DFT results

## In4Sr (I4/mmm, tetragonal), cell and coordinates from the r²SCAN meta-GGA
HSE06 + Boltzmann transport with a constant mean free path results
remark: the same calculation in r2SCAN missed its lab check; so anisotropic that a polycrystal's value can lie far from the mean
295 K Hall concentration (unsigned, from the mean Hall coefficient): 0.862 ×10²² cm⁻³
μ_Hall/ℓ (T = 295 K, MFP ℓ in nm): 2.53 cm²/(V s)

## Ge3Mo5 (I4/mcm, tetragonal), cell and coordinates from the r²SCAN meta-GGA
r2SCAN with spin–orbit coupling + Boltzmann transport with a constant mean free path results
remark: the same calculation in r2SCAN missed its lab check
295 K Hall concentration (unsigned, from the mean Hall coefficient): 1.93 ×10²² cm⁻³
μ_Hall/ℓ (T = 295 K, MFP ℓ in nm): 1.88 cm²/(V s)

## Ag3Sb (Pmmn, orthorhombic), structure optimized with r2SCAN, axes chosen so that b > c > a
r2SCAN with spin–orbit coupling + Boltzmann transport with a constant mean free path results
remark: the same calculation in r2SCAN missed its lab check
295 K Hall concentration (unsigned, from the mean Hall coefficient): 0.542 ×10²² cm⁻³
μ_Hall/ℓ (T = 295 K, MFP ℓ in nm): 3.61 cm²/(V s)

## luberoite (Pt5Se4), r²SCAN geometry, b < a < c setting
PBEsol + Boltzmann transport with a constant mean free path results
remark: the same calculation in r2SCAN missed its lab check
295 K Hall concentration (unsigned, from the mean Hall coefficient): 2.13 ×10²² cm⁻³
μ_Hall/ℓ (T = 295 K, MFP ℓ in nm): 1.24 cm²/(V s)